Calculated properties

Crystal & Space group & Functional & m*h,b [m0] & Hole mass along the a-axis [m0] \\
\hline
C₇H₁₀N₂O₆ & P2₁ & r²SCAN+rVV10 & 6.0 & 9.5 \\